DFT results

Task: estimate the RPBE//rev-vdW-DF2 result for SiH₂I₂* → SiH₂I* + I* on tetragonal WSi₂(112), Si-terminated, 4.8 CH₃ nm⁻² precoverage (1.24 nm² cell) (remark: not checked against measurements; the surface itself rearranges).
Answer: reaction energy for separately adsorbed reactants and products 1.41 eV

Task: estimate the PBEsol + non-self-consistent spin-orbit coupling on rescaled r2SCAN geometries result for a freestanding [100]-oriented nanowire, 0.44 nm in diameter, of tantalum monocarbide (space group Fm3̄m) (6 atoms per repeat, as Ta3C3).
Answer: density of states at the Fermi level 0.465 states/(eV atom)